| Formula | Space group | Theory | Result |
|---|---|---|---|
| La2Nb12W3O37 | C2/m, #12 | PBEsol | D_calc 5.78 g/cm3; energy above the lowest-energy combination of other phases 50 meV/atom; N(E_F) 0.35 per eV per atom |
| Sr2Nb2O7 | Ima2 | r2SCAN | elastic shear modulus 69 GPa; Young's modulus 176 GPa |